Relaxed structures from a DFT study of Nb on Ir's site at the 1/2⟨110⟩ 60° dislocation in Ir (Fm-3m)

They can include metastable forms and reference structures, such as a clean host or a free molecule. Learned potentials proposed many of the starting structures, and made any amorphous part.

The defect in the dipole's cell (Ir629Nb), relaxed in PBEsol with the first 426 atoms held:
630
Lattice="41.2196 0 -0.6772 1.2199 26.5685 0.7014 0 0 8.1259" pbc="T T T"
Ir 24.336 1.26 -0.314
Ir 26.027 3.374 -0.24
Ir 32.51 5.323 -0.163
Ir 27.737 5.492 -0.171
Ir 22.82 5.698 -0.175
Ir 40.429 3.069 -0.131
Ir 37.247 5.254 -0.142
Ir 34.148 7.5 -0.118
Ir 38.822 7.468 -0.115
Ir 29.502 7.641 -0.119
Ir 24.94 7.872 -0.109
Ir 20.484 8.04 -0.073
Ir 35.735 9.694 -0.085
Ir 40.367 9.702 -0.11
Ir 31.114 9.81 -0.072
Ir 26.536 10.019 -0.053
Ir 16.011 7.983 0.024
Ir 21.998 10.23 -0.01
Ir 28.119 12.183 -0.007
Ir 23.564 12.403 0.025
Ir 17.475 10.246 0.074
Ir 19.005 12.484 0.07
Ir 25.146 14.57 0.064
Ir 15.953 14.682 0.139
Ir 20.551 14.695 0.09
Ir 22.118 16.889 0.12
Ir 12.946 10.178 0.213
Ir 14.444 12.432 0.158
Ir 11.351 14.57 0.23
Ir 23.715 19.074 0.159
Ir 11.497 7.925 0.259
Ir 9.859 12.287 0.304
Ir 23.893 25.694 0.313
Ir 8.376 9.992 0.387
Ir 5.27 12.09 0.448
Ir 6.76 14.384 0.36
Ir 2.274 7.549 0.544
Ir 6.922 7.704 0.468
Ir 3.773 9.811 0.503
Ir 2.463 0.949 0.604
Ir 3.997 3.19 0.607
Ir 0.762 5.301 0.563
Ir 5.506 5.436 0.586
Ir 0.671 11.952 0.553
Ir 7.292 1.122 0.678
Ir 8.803 3.365 0.669
Ir 10.305 5.602 0.677
Ir 12.145 1.304 0.775
Ir 17.028 1.386 0.948
Ir 13.699 3.519 0.879
Ir 21.9 1.357 1.022
Ir 18.641 3.585 1.041
Ir 23.597 3.489 1.104
Ir 15.245 5.711 1.092
Ir 34.88 5.274 1.2
Ir 39.614 5.263 1.228
Ir 30.131 5.398 1.186
Ir 25.317 5.599 1.183
Ir 20.22 5.746 1.175
Ir 36.484 7.469 1.239
Ir 41.159 7.496 1.235
Ir 31.819 7.558 1.235
Ir 27.206 7.746 1.238
Ir 18.258 8.008 1.315
Ir 22.705 7.995 1.259
Ir 33.421 9.737 1.276
Ir 38.051 9.682 1.26
Ir 28.818 9.905 1.289
Ir 24.265 10.141 1.319
Ir 19.733 10.259 1.379
Ir 25.842 12.299 1.363
Ir 21.284 12.469 1.398
Ir 22.851 14.649 1.43
Ir 5.482 23.209 1.39
Ir 6.988 25.452 1.382
Ir 13.752 7.978 1.495
Ir 15.216 10.219 1.49
Ir 16.726 12.467 1.462
Ir 13.652 14.636 1.533
Ir 18.251 14.704 1.465
Ir 24.428 16.827 1.468
Ir 15.171 16.891 1.512
Ir 19.802 16.921 1.481
Ir 12.038 19.034 1.535
Ir 16.707 19.131 1.51
Ir 21.382 19.122 1.511
Ir 8.789 21.141 1.481
Ir 13.537 21.285 1.504
Ir 18.272 21.353 1.531
Ir 10.291 23.387 1.456
Ir 15.081 23.522 1.514
Ir 11.82 25.629 1.454
Ir 12.154 12.372 1.579
Ir 9.054 14.484 1.645
Ir 10.546 16.768 1.584
Ir 7.398 18.868 1.626
Ir 23.007 21.306 1.554
Ir 24.653 23.467 1.613
Ir 19.867 23.557 1.579
Ir 16.652 25.742 1.564
Ir 21.483 25.749 1.647
Ir 9.222 7.81 1.74
Ir 10.664 10.097 1.656
Ir 7.565 12.187 1.735
Ir 5.95 16.577 1.71
Ir 6.079 9.893 1.807
Ir 4.466 14.286 1.794
Ir 1.602 3.119 1.934
Ir 3.131 5.362 1.928
Ir 4.603 7.618 1.871
Ir 1.461 9.747 1.895
Ir 2.972 12.011 1.86
Ir 4.875 1.031 1.997
Ir 6.399 3.274 1.99
Ir 7.892 5.521 1.958
Ir 9.719 1.218 2.072
Ir 11.224 3.461 2.081
Ir 14.583 1.353 2.225
Ir 19.468 1.397 2.347
Ir 16.165 3.555 2.34
Ir 12.782 5.647 2.277
Ir 24.336 1.26 2.395
Ir 21.138 3.581 2.435
Ir 26.027 3.374 2.469
Ir 32.51 5.323 2.546
Ir 27.737 5.492 2.538
Ir 17.706 5.741 2.507
Ir 22.82 5.698 2.534
Ir 40.429 3.069 2.577
Ir 37.247 5.254 2.567
Ir 34.148 7.5 2.59
Ir 38.822 7.468 2.594
Ir 29.502 7.641 2.589
Ir 24.94 7.872 2.6
Ir 20.484 8.04 2.636
Ir 35.735 9.694 2.624
Ir 40.367 9.702 2.598
Ir 31.114 9.81 2.636
Ir 16.011 7.983 2.732
Ir 26.536 10.019 2.656
Ir 21.998 10.23 2.698
Ir 28.119 12.183 2.702
Ir 23.564 12.403 2.733
Ir 4.559 25.355 2.693
Ir 17.475 10.246 2.783
Ir 19.005 12.484 2.778
Ir 25.146 14.57 2.772
Ir 15.953 14.682 2.848
Ir 20.551 14.695 2.799
Ir 17.486 16.921 2.847
Ir 22.118 16.889 2.828
Ir 6.395 21.055 2.807
Ir 11.166 21.22 2.848
Ir 7.888 23.301 2.78
Ir 12.688 23.464 2.837
Ir 9.407 25.544 2.772
Ir 12.946 10.178 2.922
Ir 14.444 12.432 2.867
Ir 11.351 14.57 2.938
Ir 12.857 16.839 2.896
Ir 9.711 18.96 2.923
Ir 14.371 19.093 2.871
Ir 19.045 19.142 2.863
Ir 23.715 19.074 2.867
Ir 15.905 21.333 2.87
Ir 20.639 21.343 2.898
Ir 17.475 23.554 2.904
Ir 14.233 25.7 2.857
Ir 11.497 7.925 2.968
Ir 9.859 12.287 3.013
Ir 8.244 16.68 2.993
Ir 22.258 23.529 2.953
Ir 23.893 25.694 3.022
Ir 19.07 25.762 2.969
Ir 8.376 9.992 3.096
Ir 6.76 14.384 3.069
Ir 5.106 18.754 3.079
Ir 6.922 7.704 3.177
Ir 3.773 9.811 3.212
Ir 5.27 12.09 3.156
Ir 2.463 0.949 3.312
Ir 3.997 3.19 3.316
Ir 0.762 5.301 3.272
Ir 5.506 5.436 3.295
Ir 2.274 7.549 3.253
Ir 0.671 11.952 3.262
Ir 7.292 1.122 3.386
Ir 8.803 3.365 3.377
Ir 10.305 5.602 3.386
Ir 12.145 1.304 3.484
Ir 13.699 3.519 3.587
Ir 17.028 1.386 3.657
Ir 21.9 1.357 3.731
Ir 18.641 3.585 3.749
Ir 23.597 3.489 3.813
Ir 15.245 5.711 3.801
Ir 34.88 5.274 3.908
Ir 39.614 5.263 3.937
Ir 30.131 5.398 3.894
Ir 25.317 5.599 3.892
Ir 20.22 5.746 3.883
Ir 36.484 7.469 3.947
Ir 41.159 7.496 3.944
Ir 31.819 7.558 3.943
Ir 27.206 7.746 3.947
Ir 18.258 8.008 4.023
Ir 22.705 7.995 3.968
Ir 33.421 9.737 3.985
Ir 38.051 9.682 3.968
Ir 28.818 9.905 3.998
Ir 24.265 10.141 4.028
Ir 19.733 10.259 4.088
Ir 25.842 12.299 4.071
Ir 21.284 12.469 4.106
Ir 22.851 14.649 4.139
Ir 5.482 23.209 4.098
Ir 6.988 25.452 4.091
Ir 13.752 7.978 4.203
Ir 15.216 10.219 4.199
Ir 16.726 12.467 4.17
Ir 13.652 14.636 4.241
Ir 18.251 14.704 4.174
Ir 24.428 16.827 4.177
Ir 15.171 16.891 4.221
Ir 19.802 16.921 4.19
Ir 12.038 19.034 4.244
Ir 16.707 19.132 4.218
Ir 21.382 19.122 4.219
Ir 8.789 21.141 4.19
Ir 13.537 21.285 4.213
Ir 18.272 21.353 4.239
Ir 10.291 23.387 4.164
Ir 15.081 23.522 4.222
Ir 11.82 25.629 4.163
Ir 12.154 12.372 4.288
Ir 10.546 16.768 4.292
Ir 7.398 18.868 4.335
Ir 23.007 21.306 4.263
Ir 24.653 23.467 4.322
Ir 19.867 23.557 4.287
Ir 16.652 25.742 4.273
Ir 9.222 7.81 4.449
Ir 10.664 10.097 4.365
Ir 7.565 12.187 4.444
Ir 9.054 14.484 4.353
Ir 5.95 16.577 4.419
Ir 21.483 25.749 4.355
Ir 6.079 9.893 4.516
Ir 4.466 14.286 4.503
Ir 1.602 3.119 4.642
Ir 3.131 5.362 4.637
Ir 4.603 7.618 4.579
Ir 1.461 9.747 4.604
Ir 2.972 12.011 4.569
Ir 4.875 1.031 4.705
Ir 6.399 3.274 4.699
Ir 7.892 5.521 4.667
Ir 9.719 1.218 4.78
Ir 11.224 3.461 4.79
Ir 14.583 1.353 4.933
Ir 16.165 3.555 5.048
Ir 12.782 5.647 4.985
Ir 24.336 1.26 5.103
Ir 19.468 1.397 5.056
Ir 21.138 3.581 5.144
Ir 26.027 3.374 5.178
Ir 27.737 5.492 5.246
Ir 17.706 5.741 5.216
Ir 22.82 5.698 5.243
Ir 40.429 3.069 5.286
Ir 32.51 5.323 5.254
Ir 37.247 5.254 5.275
Ir 34.148 7.5 5.299
Ir 38.822 7.468 5.302
Ir 29.502 7.641 5.298
Ir 24.94 7.872 5.308
Ir 20.484 8.04 5.344
Ir 35.735 9.694 5.333
Ir 40.367 9.702 5.307
Ir 31.114 9.81 5.345
Ir 16.011 7.983 5.441
Ir 26.536 10.019 5.365
Ir 21.998 10.23 5.407
Ir 28.119 12.183 5.411
Ir 23.564 12.403 5.442
Ir 4.559 25.355 5.402
Ir 17.475 10.246 5.492
Ir 19.005 12.484 5.487
Ir 25.146 14.57 5.481
Ir 20.551 14.695 5.508
Ir 22.118 16.889 5.537
Ir 6.395 21.055 5.516
Ir 7.888 23.301 5.489
Ir 12.688 23.464 5.546
Ir 9.407 25.544 5.481
Ir 12.946 10.178 5.63
Ir 14.444 12.432 5.576
Ir 11.351 14.57 5.647
Ir 15.953 14.682 5.556
Ir 12.857 16.839 5.605
Ir 17.486 16.921 5.556
Ir 9.711 18.96 5.631
Ir 14.371 19.093 5.58
Ir 19.045 19.142 5.572
Ir 23.715 19.074 5.576
Ir 11.166 21.22 5.557
Ir 15.905 21.333 5.579
Ir 20.639 21.343 5.607
Ir 17.475 23.554 5.613
Ir 14.233 25.7 5.565
Ir 11.497 7.925 5.676
Ir 9.859 12.287 5.722
Ir 8.244 16.68 5.702
Ir 22.258 23.529 5.662
Ir 23.893 25.694 5.73
Ir 19.07 25.762 5.678
Ir 8.376 9.992 5.804
Ir 6.76 14.384 5.778
Ir 5.106 18.754 5.788
Ir 6.922 7.704 5.885
Ir 3.773 9.811 5.921
Ir 5.27 12.09 5.865
Ir 2.463 0.949 6.021
Ir 3.997 3.19 6.024
Ir 0.762 5.301 5.981
Ir 5.506 5.436 6.003
Ir 2.274 7.549 5.961
Ir 0.671 11.952 5.971
Ir 7.292 1.122 6.095
Ir 8.803 3.365 6.086
Ir 10.305 5.602 6.094
Ir 12.145 1.304 6.192
Ir 13.699 3.519 6.296
Ir 17.028 1.386 6.366
Ir 21.9 1.357 6.439
Ir 23.597 3.489 6.521
Ir 18.641 3.585 6.458
Ir 15.245 5.711 6.509
Ir 34.88 5.274 6.617
Ir 39.614 5.263 6.645
Ir 30.131 5.398 6.603
Ir 25.317 5.599 6.6
Ir 20.22 5.746 6.592
Ir 36.484 7.469 6.656
Ir 41.159 7.496 6.652
Ir 31.819 7.558 6.652
Ir 27.206 7.746 6.655
Ir 18.258 8.008 6.732
Ir 22.705 7.995 6.677
Ir 33.421 9.737 6.694
Ir 38.051 9.682 6.677
Ir 28.818 9.905 6.707
Ir 24.265 10.141 6.737
Ir 19.733 10.259 6.796
Ir 25.842 12.299 6.78
Ir 21.284 12.469 6.815
Ir 22.851 14.649 6.848
Ir 5.482 23.209 6.807
Ir 6.988 25.452 6.799
Ir 13.752 7.978 6.912
Ir 15.216 10.219 6.908
Ir 16.726 12.467 6.879
Ir 18.251 14.704 6.882
Ir 24.428 16.827 6.886
Ir 15.171 16.891 6.929
Ir 19.802 16.921 6.899
Ir 16.707 19.132 6.927
Ir 21.382 19.122 6.928
Ir 8.789 21.141 6.899
Ir 13.537 21.285 6.922
Ir 18.272 21.353 6.948
Ir 10.291 23.387 6.873
Ir 15.081 23.522 6.931
Ir 11.82 25.629 6.871
Ir 12.154 12.372 6.997
Ir 13.652 14.636 6.95
Ir 10.546 16.768 7.001
Ir 7.398 18.868 7.043
Ir 12.038 19.034 6.952
Ir 23.007 21.306 6.971
Ir 24.653 23.467 7.03
Ir 19.867 23.557 6.996
Ir 16.652 25.742 6.982
Ir 10.664 10.097 7.074
Ir 9.054 14.484 7.062
Ir 5.95 16.577 7.128
Ir 21.483 25.749 7.064
Ir 9.222 7.81 7.158
Ir 6.079 9.893 7.224
Ir 7.565 12.187 7.153
Ir 4.466 14.286 7.211
Ir 3.131 5.362 7.346
Ir 4.603 7.618 7.288
Ir 1.461 9.747 7.313
Ir 2.972 12.011 7.277
Ir 4.875 1.031 7.414
Ir 1.602 3.119 7.351
Ir 6.399 3.274 7.407
Ir 7.892 5.521 7.376
Ir 9.719 1.218 7.489
Ir 11.224 3.461 7.498
Ir 14.583 1.353 7.642
Ir 12.782 5.647 7.694
Ir 19.468 1.397 7.765
Ir 16.165 3.555 7.757
Ir 21.138 3.581 7.852
Ir 17.706 5.741 7.925
Ir 4.559 25.355 8.11
Ir 6.395 21.055 8.225
Ir 7.888 23.301 8.198
Ir 9.407 25.544 8.19
Ir 12.857 16.839 8.313
Ir 17.486 16.921 8.265
Ir 9.711 18.96 8.34
Ir 14.371 19.093 8.289
Ir 19.045 19.142 8.28
Ir 11.166 21.22 8.266
Ir 15.905 21.333 8.287
Ir 20.639 21.343 8.316
Ir 12.688 23.464 8.254
Ir 17.475 23.554 8.321
Ir 14.233 25.7 8.274
Ir 8.244 16.68 8.411
Ir 22.258 23.529 8.371
Ir 19.07 25.762 8.387
Ir 5.106 18.754 8.497
Ir 34.022 0.87 -0.259
Ir 29.192 1.039 -0.291
Ir 38.851 0.856 -0.186
Ir 35.644 3.057 -0.191
Ir 30.855 3.171 -0.223
Ir 37.293 11.9 -0.064
Ir 38.823 14.134 -0.055
Ir 40.334 16.38 -0.077
Ir 41.8 18.624 -0.06
Ir 32.692 11.982 -0.033
Ir 34.264 14.155 0.002
Ir 29.707 14.349 0.036
Ir 35.821 16.352 0.026
Ir 31.285 16.506 0.08
Ir 26.728 16.741 0.108
Ir 37.282 18.641 0.101
Ir 32.879 18.661 0.143
Ir 28.343 18.903 0.158
Nb 35.237 20.812 0.211
Ir 30.189 21.051 0.212
Ir 25.38 21.24 0.207
Ir 40.24 20.883 0.278
Ir 36.819 23.003 0.335
Ir 31.914 23.155 0.284
Ir 27.055 23.38 0.269
Ir 28.733 25.498 0.339
Ir 3.664 16.477 0.444
Ir 38.503 25.239 0.439
Ir 33.603 25.276 0.369
Ir 2.172 14.21 0.515
Ir 41.781 23.071 0.479
Ir 36.431 0.846 1.125
Ir 31.61 0.944 1.074
Ir 26.766 1.151 1.052
Ir 33.253 3.098 1.144
Ir 28.448 3.265 1.123
Ir 38.035 3.05 1.189
Ir 34.991 11.922 1.308
Ir 39.59 11.914 1.265
Ir 30.399 12.07 1.334
Ir 36.547 14.118 1.329
Ir 41.103 14.161 1.253
Ir 38.075 16.364 1.334
Ir 3.974 20.987 1.34
Ir 2.131 25.28 1.274
Ir 31.982 14.231 1.374
Ir 27.43 14.466 1.406
Ir 33.551 16.389 1.41
Ir 39.537 18.623 1.399
Ir 29.014 16.633 1.451
Ir 35.071 18.53 1.511
Ir 30.622 18.788 1.507
Ir 26.037 19 1.513
Ir 32.64 20.941 1.572
Ir 37.784 20.868 1.597
Ir 27.768 21.153 1.562
Ir 29.476 23.273 1.629
Ir 34.349 23.036 1.654
Ir 39.321 23.037 1.748
Ir 36.03 25.216 1.746
Ir 31.166 25.383 1.705
Ir 26.309 25.605 1.682
Ir 2.837 18.654 1.848
Ir 0.053 0.89 1.907
Ir 1.384 16.409 1.882
Ir 40.915 25.241 1.857
Ir 34.023 0.875 2.448
Ir 29.188 1.042 2.417
Ir 1.496 20.938 2.442
Ir 38.85 0.855 2.523
Ir 35.644 3.058 2.518
Ir 30.857 3.167 2.488
Ir 37.293 11.899 2.645
Ir 40.337 16.381 2.631
Ir 41.803 18.62 2.644
Ir 32.691 11.979 2.676
Ir 34.262 14.147 2.711
Ir 38.824 14.134 2.653
Ir 29.708 14.35 2.744
Ir 35.829 16.312 2.741
Ir 3.052 23.12 2.666
Ir 31.286 16.508 2.789
Ir 26.727 16.74 2.816
Ir 32.857 18.647 2.85
Ir 37.298 18.586 2.802
Ir 28.34 18.902 2.864
Ir 35.247 20.855 2.895
Ir 30.144 21.048 2.93
Ir 25.382 21.241 2.916
Ir 40.288 20.886 3
Ir 36.832 23.01 3.045
Ir 31.906 23.153 2.995
Ir 27.055 23.381 2.977
Ir 28.733 25.499 3.046
Ir 38.466 25.211 3.141
Ir 33.587 25.298 3.09
Ir 2.172 14.21 3.223
Ir 3.663 16.477 3.152
Ir 41.801 23.08 3.191
Ir 36.432 0.845 3.832
Ir 31.61 0.94 3.786
Ir 26.766 1.15 3.761
Ir 28.446 3.265 3.831
Ir 38.034 3.049 3.898
Ir 33.252 3.099 3.853
Ir 34.991 11.92 4.017
Ir 39.59 11.917 3.974
Ir 30.4 12.072 4.043
Ir 36.548 14.114 4.042
Ir 41.104 14.161 3.962
Ir 38.085 16.359 4.045
Ir 3.97 20.986 4.049
Ir 2.137 25.284 3.982
Ir 31.983 14.235 4.083
Ir 27.43 14.466 4.114
Ir 33.554 16.396 4.12
Ir 39.545 18.624 4.106
Ir 29.013 16.632 4.16
Ir 35.081 18.566 4.189
Ir 30.616 18.788 4.217
Ir 26.035 18.999 4.222
Ir 32.629 20.932 4.278
Ir 37.799 20.859 4.293
Ir 27.761 21.153 4.273
Ir 29.469 23.278 4.339
Ir 34.341 23.04 4.364
Ir 31.157 25.386 4.413
Ir 26.309 25.605 4.391
Ir 39.329 23.041 4.458
Ir 36.026 25.215 4.454
Ir 0.051 0.89 4.615
Ir 1.385 16.409 4.591
Ir 2.838 18.652 4.557
Ir 40.916 25.243 4.562
Ir 29.188 1.042 5.128
Ir 34.023 0.874 5.16
Ir 38.851 0.856 5.23
Ir 35.644 3.058 5.226
Ir 30.856 3.168 5.193
Ir 1.5 20.938 5.155
Ir 40.338 16.379 5.341
Ir 37.292 11.899 5.352
Ir 32.691 11.98 5.384
Ir 34.262 14.149 5.42
Ir 38.824 14.133 5.364
Ir 35.829 16.323 5.43
Ir 41.804 18.618 5.357
Ir 3.051 23.122 5.374
Ir 29.708 14.35 5.453
Ir 31.285 16.508 5.499
Ir 26.726 16.74 5.525
Ir 37.298 18.59 5.513
Ir 32.857 18.646 5.561
Ir 28.339 18.903 5.577
Ir 30.144 21.047 5.619
Ir 25.382 21.24 5.623
Ir 35.251 20.867 5.66
Ir 40.287 20.883 5.689
Ir 31.902 23.152 5.7
Ir 27.055 23.381 5.687
Ir 36.836 23.019 5.756
Ir 33.583 25.298 5.776
Ir 28.733 25.498 5.757
Ir 2.171 14.211 5.933
Ir 3.663 16.477 5.861
Ir 41.795 23.08 5.899
Ir 38.467 25.215 5.852
Ir 36.431 0.846 6.54
Ir 31.61 0.943 6.497
Ir 26.766 1.15 6.47
Ir 28.448 3.265 6.54
Ir 38.035 3.05 6.606
Ir 33.253 3.097 6.562
Ir 34.991 11.922 6.726
Ir 39.59 11.913 6.683
Ir 41.102 14.161 6.671
Ir 2.137 25.283 6.691
Ir 30.399 12.07 6.75
Ir 36.546 14.118 6.751
Ir 31.981 14.233 6.792
Ir 27.43 14.467 6.823
Ir 33.552 16.391 6.83
Ir 38.077 16.362 6.754
Ir 39.537 18.633 6.82
Ir 3.967 20.987 6.755
Ir 29.014 16.633 6.868
Ir 35.076 18.531 6.857
Ir 30.624 18.791 6.926
Ir 26.036 19 6.931
Ir 32.637 20.944 6.983
Ir 37.787 20.876 6.994
Ir 27.766 21.153 6.985
Ir 29.474 23.273 7.049
Ir 34.357 23.04 7.084
Ir 31.164 25.383 7.122
Ir 26.309 25.605 7.1
Ir 39.324 23.045 7.167
Ir 36.032 25.217 7.164
Ir 0.053 0.891 7.324
Ir 1.384 16.41 7.302
Ir 2.837 18.653 7.267
Ir 40.92 25.244 7.27
Ir 1.488 20.938 7.86
Ir 3.046 23.119 8.084
